Calculated properties

| Formula | System | Method | Remark | Quadrupole coupling C_Q of ¹⁷O [MHz] |
|---|---|---|---|---|
| amorphous InGaZnO$_4$ with a low mass density of 5.53 g cm⁻³ | O atom (bonded to 3 In and 1 Zn; 3.80 Å from the defect) at an O vacancy holding one H (charge -1; as H on metal; the missing O was bonded to 4 In; nearest metals In at 1.9 Å, In at 2.0 Å, In at 2.5 Å, In at 2.7 Å and Ga at 3.6 Å) | HSE06 on r2SCAN geometries | such values missed their lab check; a learned potential made the glass; metals trap two of the electrons, and in HSE06 such forms are almost never as stable as charge +1; includes a lasting rearrangement of the glass | -1.47 |